First-principles data

Crystal & System & Functional & Remark & Result \\
\hline
amorphous In-Ga oxide (In:Ga = 2:1) & O atom (bonded to 2 In and 1 Ga; 3.29 Å from the defect) at an O vacancy holding one H (charge -1; as H on metal; the missing O was bonded to 2 In and 1 Ga; nearest metals In at 1.6 Å, Ga at 1.8 Å, In at 2.2 Å, In at 3.5 Å and In at 3.5 Å) & HSE06 on r2SCAN geometries & such values missed their lab check; a learned potential made the glass; it may ionize in a larger cell; metals trap two of the electrons, and in HSE06 such forms are almost never as stable as charge +1 & ¹⁷O quadrupolar coupling constant C_Q 5.84 MHz \\
the reaction MoH2Cp2(g) + 3 SiH3Cl(g) → MoSi2(s) + cyclo[CH(SiCl3)CHCHCHCH](g) + CpH(g) + 5 H2(g) & - & rev-vdW-DF2 & this method missed its lab check, putting depositions too far uphill & reaction energy (electronic) -1.90 eV; Gibbs free energy of reaction at 200 °C and 1 bar partial pressure of each gas -3.52 eV; Gibbs free energy of reaction at 300 °C and 1 bar partial pressure of each gas -3.83 eV; Gibbs free energy of reaction at 400 °C and 1 bar partial pressure of each gas -4.15 eV \\
CuAu-type In$_{0.5}$Ga$_{0.5}$As & S at the As position paired with an In monovacancy (S$_\text{As}$–V$_\text{In}$), (001) layers occupied alternately by In and Ga (in practice a mostly random solid solution), charge q = -2 & DFT-r2SCAN & such values missed their lab check; one k-point can split like atoms by about 0.3 eV & As 3d E$_{B}$(defective) − E$_{B}$(pristine) in the initial-state picture for an atom 2.8 Å from the defect centre -0.91 eV; initial-state chemical shift of the As 3d binding energy with respect to the defect-free host, averaged over 2 atoms located 3.0 Å from the center of the defect -0.92 eV; initial-state chemical shift of the As 3d binding energy with respect to the defect-free host, averaged over 2 atoms located 4.1 Å from the center of the defect -0.36 eV; initial-state chemical shift of the As 3d binding energy with respect to the defect-free host, averaged over 2 atoms located 5.1 Å from the center of the defect -0.24 eV \\
polar o-phase (Pca21) HfO$_{2}$ (101) film with 8 layers of metal ions and vacuum on both sides & polar axis along c, each face with 3 extra O in peroxide form per 36 Å² surface cell & r2SCAN+rVV10 & not checked against measurements & electron potential energy in vacuum outside the positive polar surface minus that outside the negative one -2.18 eV \\
amorphous InGaZnO_x (In/Ga/Zn molar ratio 1/2/1) & random O atom, without defects & LAK with a full core hole on r2SCAN geometries & such values missed their lab check; a learned potential made the glass & mean O K-edge centroid energy for 64 sites (528–548 eV window, 1 eV broadening, calibrated against the experimental ZnO peak) 538.58 eV; lowest O K-edge XAS centroid among 64 sites (528–548 eV window, 1 eV broadening, aligned to the experimental peak of ZnO) 538.04 eV; max E$_{centroid}$ across 64 sites for O K-edge XAS (528–548 eV, 1 eV broadening, calibrated on the measured ZnO peak) 539.08 eV; 1σ(E$_{centroid}$) for O K-edge XAS over 64 sites 0.27 eV; site-averaged O K-edge NEXAFS centroid for the 6 atoms with a first coordination shell of 2 Ga and 1 Zn (528–548 eV window, 1 eV broadening, calibrated to the experimental peak position of ZnO) 538.73 eV; centroid of the O K-edge X-ray absorption spectrum between 528 and 548 eV, broadened by 1 eV, aligned to the experimental peak of ZnO and averaged over the 3 sites where O is coordinated by 3 Ga 539.06 eV \\
α-cristobalite SiO$_{2}$(101) surface with 4.9 single silanol groups per nm² & Zr atom (in a molecule with no bond to the surface; bonded to 3 N and 5 C) of intact adsorbed ZrCp(NMe2)3, θ = 0.61 nm⁻² & HSE06 ΔSCF on r2SCAN+rVV10 geometries & its lab check passed, but had no case like this; its calibration, in a metal, may not carry over; at best metastable, as a reacted form is lower; less sure for a transition metal in a compound & Zr 3d5/2 core ionization energy (relative to the vacuum level of the surface with no adsorbate, calibrated using one experimental peak) 186.13 eV \\
c-In$_{2}$O$_{3}$ & N at the O position paired with Ti at the In position (N$_\text{O}$–Ti$_\text{In}$), most stable configuration of each charge state & DFT-HSE06 & not checked against measurements & relaxation volume for q = +2, E$_{F}$ at the VBM -2.7 Å3; relaxation volume in charge state +2 with the Fermi level at the conduction band minimum 9.1 Å3; minimum dE_f/dε over defect orientations for biaxial tensile strain in the (001) plane, q = +2, E$_{F}$ at the VBM -10 meV/%; largest (most positive) strain derivative of the formation energy among defect orientations, (001) biaxial tension, charge state +2, Fermi level at the valence band maximum 77 meV/%; strain sensitivity of the defect formation energy under [110] uniaxial tensile stress, signed minimum over orientations (q = +2, Fermi level at VBM) -20 meV/%; max. dE_f/dε over orientations (uniaxial stress ∥ [110], tensile ε > 0, q = +2, E$_{F}$ = E$_{VBM}$) 47 meV/% \\
single Mo adatom on Cu(111) with Mn in a quarter of its top layer & - & DFT-PBEsol & the same calculation in r2SCAN+rVV10 missed its lab check on metal adatoms; functionals disagree on its spin; the added element's arrangement is assumed & adatom binding energy relative to the free atom (negative = bound) -4.297 eV \\
near-interfacial V_O defect with one Cl atom added, a-HfO$_{2}$ on a-SiO$_{2}$ & within non-crystalline HfO$_{2}$, 0.3 Å from interface no. 1 & TASK & one site in one model; shallow levels aren't counted & equilibrium trap charge state with E$_{F}$ at E$_{v}$ of a-HfO$_{2}$ 1 e; equilibrium charge state at E$_{F}$ = E$_{C}$ in a-HfO$_{2}$ -1 e \\
a 6-layer stack of MoS2 in AbA BcB CaC AbA BcB CaC stacking & sites lettered from the bottom, anions in capitals & optB86b-vdW & not checked against measurements; this method probably binds layers somewhat too strongly & binding energy per pair of adjacent layers 25.24 meV/Å^2 \\
NH$_{3}$-promoted aqueous hydrolysis of the Si-H bond of the native-oxide-on-silicon model cluster Si(OSiH$_{3}$)(SiH$_{3}$)$_{2}$-H & 3 additional explicit water molecules, 1 M etchant, associative mechanism & ωB97M-V/SMD//B3LYP-D4 & this method missed its lab check & gas-phase ΔE$_{el}$ part of the activation Gibbs energy at 25 °C 27.2 kJ mol⁻¹; implicit solvation contribution to the free energy barrier at 25 °C -17.2 kJ mol⁻¹; vibrational zero-point term in the activation Gibbs energy at T = 25 °C -1.1 kJ mol⁻¹; thermal enthalpy correction to ΔG‡ (excluding ZPE) at 25 °C -2.8 kJ mol⁻¹; ΔG‡ − ΔH‡ at 25 °C (entropic term, −TΔS‡) 61.4 kJ mol⁻¹ \\
cubic Sc$_{2}$O$_{3}$ & Zr at the Sc position paired with interstitial H (Zr$_\text{Sc}$–H$_\text{i}$), most stable configuration of each charge state & DFT-HSE06 & the pair may not be bound; not checked against measurements & lowest eigenvalue of the elastic dipole tensor in charge state -2, with the Fermi level at the VBM (positive for lattice expansion) 9.5 eV; intermediate principal value of the elastic dipole tensor (positive = expansive) for charge state -2, Fermi level at the VBM 11.5 eV; P$_{max}$(q = -2, E$_{F}$ = E$_{VBM}$), largest eigenvalue of the elastic dipole tensor (positive = expansion) 13.9 eV \\